When CaGaSr (Pnma) is calculated with r²SCAN, the V_zz(Sr) is -1.08 ×10²¹ V/m², the Sr quadrupolar asymmetry parameter η_Q is 0.69, the modulus of the strontium nuclear quadrupole coupling e²Qq/h is 7.95 MHz, the highest NQR transition frequency for Sr is 1.27 MHz, the V_zz(Ca) is 0.35 ×10²¹ V/m² and the Ca quadrupolar asymmetry parameter η_Q is 0.75. We ran r²SCAN on CuNbZn (I4mm) and found that its V_zz(Nb) is 4.13 ×10²¹ V/m², its Nb quadrupolar asymmetry parameter η_Q is 0.00, its modulus of the niobium nuclear quadrupole coupling e²Qq/h is 31.9 MHz, its highest NQR transition frequency for Nb is 5.32 MHz, its V_zz(Cu) is -1.40 ×10²¹ V/m² and its Cu quadrupolar asymmetry parameter η_Q is 0.00. We ran r²SCAN on AuBa4Cu (P21/c) and found that its V_zz(Cu) is -0.87 ×10²¹ V/m², its Cu quadrupolar asymmetry parameter η_Q is 0.47, its modulus of the copper nuclear quadrupole coupling e²Qq/h is 4.62 MHz and its highest NQR transition frequency for Cu is 2.39 MHz. When CaNaO4P (Cmcm) is calculated with r²SCAN, the V_zz(Na) is -1.38 ×10²¹ V/m², the Na quadrupolar asymmetry parameter η_Q is 0.60, the modulus of the sodium nuclear quadrupole coupling e²Qq/h is 3.46 MHz, the highest NQR transition frequency for Na is 1.83 MHz, the V_zz(Ca) is -1.98 ×10²¹ V/m² and the Ca quadrupolar asymmetry parameter η_Q is 0.76. When C16H10F2N2 (P21/c) is calculated with r²SCAN+rVV10, the V_zz(N) is -10.4 ×10²¹ V/m², the N quadrupolar asymmetry parameter η_Q is 0.41, the modulus of the nitrogen nuclear quadrupole coupling e²Qq/h is 5.14 MHz, the highest NQR transition frequency for N is 4.37 MHz, the V_zz(F) is 27.1 ×10²¹ V/m² and the F quadrupolar asymmetry parameter η_Q is 0.19. We ran r²SCAN on CCo2GaLa2 (Immm) and found that its V_zz(C) is -3.13 ×10²¹ V/m² and its C quadrupolar asymmetry parameter η_Q is 0.02. When C10H10O5Pb (P-1) is calculated with r²SCAN+rVV10, the V_zz(Pb) is -8.53 ×10²¹ V/m² and the Pb quadrupolar asymmetry parameter η_Q is 0.08. When Br6KLiRu (P312) is calculated with r²SCAN+rVV10, the V_zz(K) is -0.96 ×10²¹ V/m², the K quadrupolar asymmetry parameter η_Q is 0.16, the modulus of the potassium nuclear quadrupole coupling e²Qq/h is 1.39 MHz, the highest NQR transition frequency for K is 0.699 MHz, the V_zz(Li) is 0.02 ×10²¹ V/m² and the Li quadrupolar asymmetry parameter η_Q is 0.30. We ran r²SCAN on In3Rh2Sc3 (P-62m) and found that its V_zz(Sc) is 3.78 ×10²¹ V/m², its Sc quadrupolar asymmetry parameter η_Q is 0.22, its modulus of the scandium nuclear quadrupole coupling e²Qq/h is 20.1 MHz, its highest NQR transition frequency for Sc is 4.29 MHz, its V_zz(Rh) is 8.08 ×10²¹ V/m² and its Rh quadrupolar asymmetry parameter η_Q is 0.00. We ran r²SCAN+rVV10 on AcAgCl4 (C2/m) and found that its V_zz(Ag) is 9.79 ×10²¹ V/m², its Ag quadrupolar asymmetry parameter η_Q is 0.18, its V_zz(Ac) is 2.80 ×10²¹ V/m², its Ac quadrupolar asymmetry parameter η_Q is 0.04, its V_zz(Cl) is -3.57 ×10²¹ V/m² and its Cl quadrupolar asymmetry parameter η_Q is 0.50. We ran r²SCAN on FeSiV (Pnma) and found that its V_zz(Si) is -1.40 ×10²¹ V/m² and its Si quadrupolar asymmetry parameter η_Q is 0.74. We ran r²SCAN on NiRhVZn (P4mm) and found that its V_zz(V) is 1.92 ×10²¹ V/m², its V quadrupolar asymmetry parameter η_Q is 0.00, its modulus of the vanadium nuclear quadrupole coupling e²Qq/h is 2.42 MHz, its highest NQR transition frequency for V is 0.518 MHz, its V_zz(Ni) is -1.28 ×10²¹ V/m² and its Ni quadrupolar asymmetry parameter η_Q is 0.00.